We ran DFT (r2SCAN) on CaIrLa₂O₆ [C2/m] and found that its magnetic moment per atom is 0.00 μ_B/atom.